At the r2SCAN+rVV10 level, rhombohedral Li2CdAs4O12 (R-3, #148) shows a mass per unit volume of 5.32 g/cm^3, a decomposition energy (negative if stable) of 2 meV atom⁻¹ and a cohesion energy of 4.31 eV/atom.